DFT results

Formula & System & Functional & Remark & Energy change on passivation, with atoms exchanged with Br2 molecules and the Fermi level at the centre of the germanium band gap (negative if energy is released) [eV] & Passivation energy with HBr, releasing 1/2 H2 (negative if exothermic, Fermi level at Ge midgap) [eV] \\
\hline
Ge dangling-bond site (backing atoms Ge, Ge, O) with incorporated bromine in the vicinity of the interface of GeO2 with (001)-oriented Ge & depth in Ge = 0.8 Å, relative to interface 1 & r2SCAN & one site in one model; the site was built around H, so may be tight; a lower structure may be missing; not checked against measurements & -0.86 & -0.33 \\